DFT results

Sc3Zn2Ga (space group P4/mmm) | SevenNet-0 (machine-learned potential) | average volume per atom 19.0 A^3/atom
Mo1 Sn1 Ti2 (space group Cmcm) | r²SCAN | average volume per atom 17.1 A^3/atom